Computed values

We ran DFT-LDA on wurtzite MgTe (remark: doubtful: it includes the strain energy of another functional's geometry) and found that its ΔHf is -0.81 eV atom⁻¹. Experiment gives it a formation enthalpy of -208 kJ/mol, or -1.08 eV/atom (wurtzite (B4), 298 K). When SiO2 (P6222) is calculated with SevenNet-0+D3(BJ) (machine-learned potential), the ΔHf is -2.85 eV atom⁻¹. As measured, SiO2 (alpha, P3121) has a formation enthalpy of -910.94 kJ/mol (298 K). We ran PBE+D3(BJ) on Na2SrCdSb2 (Pmc21) (remark: doubtful: it includes the strain energy of another functional's geometry) and found that its ΔHf is -0.63 eV atom⁻¹. We ran GGA-PBEsol on Ir2MoWO10 (Cm) and found that its ΔHf is -1.41 eV atom⁻¹.